First-principles data

According to DFT (r2SCAN), AuAg<sub>5</sub>Sc<sub>6</sub> (Cmmm) has a field gradient Vzz (Au) of -1.25 ×10²¹ V/m², a field gradient's asymmetry (Au) of 0.49, a quadrupole coupling size (Au) of 16.5 MHz and a highest NQR line (Au) of 8.56 MHz. According to DFT (r2SCAN), InAuMgCa (Cmc2<sub>1</sub>) has a field gradient Vzz (Au) of 21.3 ×10²¹ V/m², a field gradient's asymmetry (Au) of 0.02, a quadrupole coupling size (Au) of 281 MHz and a highest NQR line (Au) of 141 MHz.